compound  space group  functional  density of states within about 0.2 eV of the Fermi level [states/eV per atom]
Sr-Pt-In compound SrPt2In2  P21/m  HSE06  0.400